Formula & Symmetry & Theory & ⟨q$_{Bader}$⟩(Mg) [e] & ⟨q$_{Bader}$⟩(Hg) [e] & ⟨q$_{Bader}$⟩(S) [e] \\
\hline
magnesium mercury sulfide (MgHg$_{4}$S$_{5}$) & I-4m2 & r2SCAN+rVV10 & 1.68 & 0.59 & -0.81 \\